Simulation summary

compound & space group & method & hole mass (harmonic mean over directions) [m_e] \\
\hline
Pb5CdSn2Te8 & #8 & r²SCAN & 0.331 \\